When hexagonal Nb₂RuC [P6₃/mmc, no. 194] is calculated with AM05, the N(E) within ~0.2 eV of EF is 0.616 states/eV per atom.